At the DD-PBE0 on r²SCAN+rVV10 geometries level, perovskite CaTiO3:Zn,Nb (1 Zn_Ti + 2 Nb_Ti per 8 f.u.) (most favorable arrangement found, P1 symmetry, no external stress) (remark: not checked against measurements) shows a calculated E_gap of 3.3 eV.